Simulation summary

Calculations on La2MgAl (Fm-3m, No. 225) with DFT-r2SCAN yield a position of the reflectivity dip of 560 nm and a reflectivity at the dip of 58 %.

With r2SCAN+U+rVV10, we obtain for RbTiSn2Cl8 (P-1, No. 2) a rubidium 4p occupation number per atom of 6.0, a centre of gravity of the occupied Rb 4p states with respect to the top of the valence band of -10.19 eV, a titanium 3d occupation number per atom of 2.4, a centre of gravity of the occupied Ti 3d states with respect to the top of the valence band of -2.55 eV, a tin 5s occupation number per atom of 1.9 and a centre of gravity of the occupied Sn 5s states with respect to the top of the valence band of -5.18 eV.

With DFT-r2SCAN, we obtain for Y6IrCu5 (Cmmm, No. 65) a formation energy from the elements of -0.4 eV per atom.

Calculations on Hf2MoNi (Fm-3m) with DFT-r2SCAN yield a real dielectric function ε1(633 nm) of -4.7 and an absorptive part ε2 of the complex permittivity for 633 nm light of 19.

With r2SCAN+rVV10, we obtain for ordered Ba0.5Sr0.5Te0.5S0.5 (R3m, No. 160) an elastic stiffness C11 of 70.2 GPa, an elastic stiffness C12 of 22.6 GPa, an elastic stiffness C13 of 29.5 GPa, an elastic stiffness C33 of 65.1 GPa, an elastic stiffness C44 of 33.7 GPa and an elastic stiffness C14 of 10.2 GPa.

With DFT-r2SCAN, we obtain for Hf3Zr3CoAs2 (P-62m) an unscreened plasma energy of the conduction electrons of 3.35 eV, a minimum principal-axis bare plasma energy ħω_p,min of 1.97 eV, an energy of the lowest-lying plasmon of 18.63 eV, a LSPR quality factor −ε′/ε″ (λ = 633 nm) of 0.01, an absorptance averaged over the solar spectrum in the opaque limit of 45 % and a light transmittance τv of a 10 nm layer of 23 %.

Calculations on LaCuGaAl (R3m, No. 160) with DFT-r2SCAN yield a mean imaginary dielectric constant ε₂ due to interband transitions at wavelengths of 800 to 2500 nm of 21.

Calculations on MoGe2 (P6222, No. 180) with DFT-r2SCAN yield an average QTAIM charge of Mo of 0.39 e and an average QTAIM charge of Ge of -0.20 e.

With DFT-r2SCAN, we obtain for YMgPt (Pnma) an yttrium 4d occupation number per atom of 2.2, an occupied Y 4d band center relative to the Fermi level of -2.53 eV, a platinum 5d occupation number per atom of 9.2 and an occupied Pt 5d band center relative to the Fermi level of -3.58 eV.

Calculations on BiSbAs2 (Pm) with r2SCAN+rVV10 yield an elastic stiffness C11 of 56.5 GPa, an elastic stiffness C12 of 46.9 GPa, an elastic stiffness C13 of 16.7 GPa, an elastic stiffness C22 of 112 GPa, an elastic stiffness C23 of 16.1 GPa and an elastic stiffness C33 of 119 GPa.

Calculations on Hf4GaAsN2 (P-6m2, No. 187) with DFT-r2SCAN yield a 5d-projected local density of states at the Fermi level per eV per hafnium atom of 0.48, a 4s-projected local density of states at the Fermi level per eV per gallium atom of 0.036, a 4p-projected local density of states at the Fermi level per eV per gallium atom of 0.32, a 4s-projected local density of states at the Fermi level per eV per arsenic atom of 0.016, a 4p-projected local density of states at the Fermi level per eV per arsenic atom of 0.084 and a 2p-projected local density of states at the Fermi level per eV per nitrogen atom of 0.063.

With DFT-r2SCAN, we obtain for TaPd6In (P4/mmm, No. 123) a modulus of rigidity of 82.4 GPa, an E of 216 GPa, a Poisson's ratio of 0.31, a theoretical density of 12.5 g cm⁻³, a B of 187 GPa and an elastic anisotropy index Aᵁ of 0.28.